Task: estimate the r²SCAN+U and HSE06 result for ErMnO3 (space group Pnma).
Answer: static dielectric constant ε<sub>0</sub> 17.1
As measured, ErMnO3 (hexagonal) has a static permittivity of 15 (single crystal, along c, approximate intrinsic bulk value, 1 Hz to 1 MHz, interface contribution excluded, dielectric spectroscopy).

Q: What does r²SCAN+U and HSE06 give for FeTi<sub>2</sub>O<sub>2</sub>(PO<sub>4</sub>)<sub>2</sub> (space group P2<sub>1</sub>/c)?
A: The static dielectric constant ε<sub>0</sub> is 11.7.

Q: What does r²SCAN+U and HSE06 give for CuFe2F8·2H2O (space group C2/c)?
A: The static dielectric constant ε<sub>0</sub> is 7.5.

Task: estimate the r²SCAN+U and HSE06 result for TiV<sub>3</sub>O<sub>8</sub> (space group Cc).
Answer: static dielectric constant ε<sub>0</sub> 18.7

Q: What does DFT (r2SCAN) give for YPS (space group Pnma)?
A: The static dielectric constant ε<sub>0</sub> is 18.0.

Q: What does r²SCAN and r²SCAN+rVV10 give for Sr<sub>2</sub>CaS<sub>3</sub> (space group P-3m1)?
A: The static dielectric constant ε<sub>0</sub> is 10.4.

Q: What does r²SCAN and HSE06 give for CuWO<sub>4</sub> (copper tungstate) (space group P-1)?
A: The static dielectric constant ε<sub>0</sub> is 9.7.

Q: What does DFT (r2SCAN) give for Ruddlesden–Popper NaPrTiO<sub>4</sub>?
A: The static dielectric constant ε<sub>0</sub> is 22.5.

Q: What does DFT (r2SCAN) give for CaWON<sub>2</sub> (space group P1)?
A: The static dielectric constant ε<sub>0</sub> is 53.5.

Q: What does DFT (r2SCAN) give for HfNF (space group P2<sub>1</sub>/c)?
A: The static dielectric constant ε<sub>0</sub> is 21.2.

Q: What does DFT (r2SCAN) give for Li<sub>2</sub>SeO<sub>4</sub>·H<sub>2</sub>O (space group P2<sub>1</sub>)?
A: The static dielectric constant ε<sub>0</sub> is 4.8.

Q: What does DFT (r2SCAN) give for Ca5N2S2 (space group C2/m)?
A: The static dielectric constant ε<sub>0</sub> is 15.0.

Q: What does DFT (r2SCAN) give for cubic scandium fluoride?
A: The static dielectric constant ε<sub>0</sub> is 7.4.

Q: What does r²SCAN+U and HSE06 give for Sr2InWO6 (space group P21/c)?
A: The static dielectric constant ε<sub>0</sub> is 19.7.

Q: What does r²SCAN+U and HSE06 give for CaMn<sub>3</sub>(P<sub>2</sub>O<sub>7</sub>)<sub>2</sub> (space group P2<sub>1</sub>/c)?
A: The static dielectric constant ε<sub>0</sub> is 8.9.

Q: What does DFT (r2SCAN) give for Rb<sub>2</sub>Se<sub>2</sub>O<sub>7</sub> (space group C2/c)?
A: The static dielectric constant ε<sub>0</sub> is 5.8.

Task: estimate the r²SCAN and r²SCAN+rVV10 result for Ga<sub>2</sub>S<sub>3</sub> (gallium(III) sulfide) (space group Cm).
Answer: static dielectric constant ε<sub>0</sub> 8.1
In the lab, Ga2S3 (γ, F-43m) shows a static permittivity of 7.5 (298 K, infrared reflectivity).

Q: What does r²SCAN and r²SCAN+rVV10 give for Sr<sub>3</sub>CaS<sub>4</sub> (space group Cmmm)?
A: The static dielectric constant ε<sub>0</sub> is 10.6.

Task: estimate the r²SCAN+U and HSE06 result for CaFe<sub>2</sub>(P<sub>2</sub>O<sub>7</sub>)<sub>2</sub> (space group P-1).
Answer: static dielectric constant ε<sub>0</sub> 11.2

Q: What does DFT (r2SCAN) give for InGaN<sub>2</sub> (space group Pmc2<sub>1</sub>)?
A: The static dielectric constant ε<sub>0</sub> is 11.8.

Task: estimate the DFT (r2SCAN) result for bridgmanite (magnesium metasilicate) (space group Pnma).
Answer: static dielectric constant ε<sub>0</sub> 16.4
In the lab, MgSiO3 (phase not stated) shows a static permittivity of 6 (ceramic, at 1 MHz).

Task: estimate the r²SCAN+U and HSE06 result for Ca<sub>2</sub>TaVO<sub>6</sub> (space group P2<sub>1</sub>/c).
Answer: static dielectric constant ε<sub>0</sub> 23.5

Task: estimate the DFT (r2SCAN) result for NaAuO<sub>2</sub> (sodium aurate) (space group Cmcm).
Answer: static dielectric constant ε<sub>0</sub> 7.4

Q: What does r²SCAN+U and HSE06 give for Fe<sub>2</sub>V<sub>2</sub>O<sub>7</sub> (space group C2/m)?
A: The static dielectric constant ε<sub>0</sub> is 40.6.